First-principles data

- lone Zr in HfO2, 3.2 nm on 1.6 nm of SiO2: DFT (PBEsol) EOT 2.32 nm